First-principles data

Nb$_2$PdTe$_6$ (C2/m)
functional: rVV10
formation energy per atom: -0.34 eV per atom

In5AsSb4 (R3m)
functional: LDA
volume: 32.5 Å³/atom